Calculations on a polar o-phase (Pca21) HfO$_2$ (011) film with 8 layers of metal ions and vacuum on both sides (polar axis [001], F-substituted surfaces, 3 O per 37 Å² on each face exchanged for 2 F apiece) with r²SCAN on r²SCAN+rVV10 geometries (remark: not checked against measurements) yield an E$_{vac}$(P+ face) − E$_{vac}$(P− face) of -0.62 eV.